Within GGA-PBEsol, Pb$_{2}$SnHfO$_{6}$ (No. 160) is found to have a total-energy difference E − E_P4/mmm of -35.49 meV atom⁻¹ and a directional harmonic mean hole mass ⟨1/m$_{h}$*⟩⁻¹ of 0.890 mₑ.

Within SevenNet-l3i5 (machine-learned potential), ordered Cd$_{0.5}$Hg$_{0.5}$Se (No. 160) is found to have a total-energy difference E − E_P4/mmm of -153.7 meV atom⁻¹.

Within DFT-LDA, RuPd (No. 221) (remark: doubtful: it includes the strain energy of another functional's geometry) is found to have a total-energy difference E − E_P4/mmm of 261.0 meV atom⁻¹.

PbBi (No. 221) was studied in GGA-PBE (remark: doubtful), where its total-energy difference E − E_P4/mmm equals 11.33 meV atom⁻¹.

NiFe (No. 221) was studied in DFT-LDA (remark: doubtful: it includes the strain energy of another functional's geometry), where its total-energy difference E − E_P4/mmm equals 181.3 meV atom⁻¹.

Within GGA-PBEsol, Ba$_{2}$SnTiO$_{6}$ (No. 99) (remark: doubtful: it includes the strain energy of another functional's geometry) is found to have a total-energy difference E − E_P4/mmm of -11.13 meV atom⁻¹.

Within r²SCAN, NiCu (No. 65) (remark: doubtful: it includes the strain energy of another functional's geometry) is found to have a total-energy difference E − E_P4/mmm of 13.37 meV atom⁻¹.

Within GGA-PBEsol, PbSn (No. 166) (initially R3m) is found to have a total-energy difference E − E_P4/mmm of -6.81 meV atom⁻¹.

LiCuH$_{2}$ (No. 166) (initially R$\bar{3}$m) was studied in GGA-PBE, where its total-energy difference E − E_P4/mmm equals -14.54 meV atom⁻¹.

Within PET-OMAD-S (machine-learned potential), CuIn (R-3m) is found to have a total-energy difference E − E_P4/mmm of 21.62 meV atom⁻¹.

Within PBEsol+SOC, AgIn (No. 221) (remark: doubtful: it includes the strain energy of another functional's geometry) is found to have a total-energy difference E − E_P4/mmm of 28.16 meV atom⁻¹.

HfTiO4 (Cmmm) was studied in GGA-PBEsol, where its total-energy difference E − E_P4/mmm equals -123.9 meV atom⁻¹.